Computed values

- Hf2MnAg (space group P4/mmm): DFT (r2SCAN) quadrupole coupling size (Mn) 12.6 MHz, highest NQR line (Mn) 3.77 MHz, field gradient Vzz (Ag) -4.95 ×10²¹ V/m², field gradient's asymmetry (Ag) 0.00
- PtAuAl₄ (space group #123): DFT (r2SCAN) bulk modulus 128 GPa
- Rb₄FeS₄ (space group #137): r2SCAN+rVV10 electron effective mass 3.50 electron masses
- BiGaCr₂S₆ (space group #11): DFT (r2SCAN) largest spin moment within a sphere 2.78 μB